Simulation summary

Q: What does r²SCAN give for ScMg14Zr (P4/mmm)?
A: The n(Sc 3d) per atom summed over filled states is 2.4, the centroid of the occupied Sc 3d PDOS (EF = 0) is -0.93 eV, the n(Zr 4d) per atom summed over filled states is 4.1 and the centroid of the occupied Zr 4d PDOS (EF = 0) is -1.14 eV.

Q: What does r²SCAN give for FeNi3Pt2 (Fmmm)?
A: The size of the spin moment per iron atom with spin-orbit interaction included is 3.23 μ_B, the size of the spin moment per nickel atom with spin-orbit interaction included is 0.84 μ_B, the size of the spin moment per platinum atom with spin-orbit interaction included is 0.34 μ_B and the total spin moment (SOC included) is 6.13 μB per formula unit.

Task: estimate the r²SCAN result for RbAgSO4 (P31c).
Answer: formation energy from the elements -1.5 eV atom⁻¹

Task: estimate the r²SCAN+rVV10 result for trigonal SbSe₂ (P3̄m1, #164).
Answer: main component Vzz of the EFG tensor at Sb 2.25 ×10²¹ V/m², η of the EFG at Sb 0.00, absolute value of the nuclear quadrupole coupling constant of antimony 29.5 MHz, maximum antimony nuclear quadrupole resonance (NQR) frequency 8.86 MHz, main component Vzz of the EFG tensor at Se 0.95 ×10²¹ V/m² and η of the EFG at Se 0.00

Q: What does r²SCAN give for tetragonal Pt₆AuIn (P4/mmm, #123)?
A: The n(In 5p) per atom summed over filled states is 2.1 and the centroid of the occupied In 5p PDOS (EF = 0) is -4.81 eV.

Task: estimate the r²SCAN result for monoclinic Ta₄V₂Si₃C₃ (C2/c, #15).
Answer: average atomic basin volume of tantalum from Bader analysis 12.7 Å³, average atomic basin volume of vanadium from Bader analysis 8.9 Å³, average atomic basin volume of silicon from Bader analysis 17.4 Å³ and average atomic basin volume of carbon from Bader analysis 11.0 Å³

Q: What does r²SCAN give for monoclinic Ti₄AuZn₅ (C2/m, #12)?
A: The volume is 15 A^3/atom.

Q: What does r²SCAN give for tetragonal Zr₂CuZn (P4/mmm, #123)?
A: The modulus of rigidity (G) is 24.8 GPa, the Young's modulus (Y) is 69.6 GPa, the Poisson ratio is 0.40, the crystallographic density Dx is 7.25 g/cm³, the bulk modulus is 118 GPa and the universal anisotropy factor AU is 2.7.

Q: What does r²SCAN+U give for 8H-BaMnO3 (P63/mmc)?
A: The conduction-band density-of-states effective mass is 3.5 m_0, the effective density of states at the conduction band edge at 300 K is 1.7e+20 cm⁻³, the energy separation to the next conduction band of the same spin is 0.00 eV, the hole effective mass is 3.4 m_0, the effective hole mass for density of states calculations is 3.1 m_0 and the VB effective density of states at 300 K is 1.4e+20 cm⁻³.

Task: estimate the r²SCAN result for orthorhombic HfRh₂Sn₂ (Pmmn, #59).
Answer: average atomic basin volume of hafnium from Bader analysis 14.0 Å³, average atomic basin volume of rhodium from Bader analysis 20.5 Å³ and average atomic basin volume of tin from Bader analysis 21.0 Å³

Task: estimate the r²SCAN+rVV10 result for Ba9As4S15 (R3m).
Answer: modulus of rigidity (G) 16.8 GPa, Young's modulus (Y) 43.6 GPa, Poisson ratio 0.30, crystallographic density Dx 4.05 g/cm³, bulk modulus 35.8 GPa and universal anisotropy factor AU 0.38

Task: estimate the r²SCAN result for hexagonal Ta₄SnC₂As (P6̄m2, #187).
Answer: Ta-5d N(EF) per eV per Ta atom 0.57, Sn-5s N(EF) per eV per Sn atom 0.036, Sn-5p N(EF) per eV per Sn atom 0.25, C-2p N(EF) per eV per C atom 0.092, As-4s N(EF) per eV per As atom 0.016 and As-4p N(EF) per eV per As atom 0.14